Calculated properties

[r2SCAN+rVV10 on rescaled r2SCAN geometries] RuO2 in P42/mnm, No. 136, He bound to the O vacancy, He next to 3 Ru and 1 O (remark: not checked against measurements; run without spin, though r2SCAN would give the crystal moments): binding energy Eb between the vacancy and the He interstitial (zero-point vibrations omitted, positive if binding is favourable) = 1.41 eV